{"compound": "tetragonal Y2ZnGa5 intermetallic", "space_group": "I4mm, tetragonal", "method": "r2SCAN meta-GGA", "interband ε2 averaged over 800–2500 nm": 48}
{"compound": "rhombohedral CoPtSn4 intermetallic", "space_group": "R-3m, rhombohedral", "method": "r2SCAN meta-GGA", "interband ε2 averaged over 800–2500 nm": 24}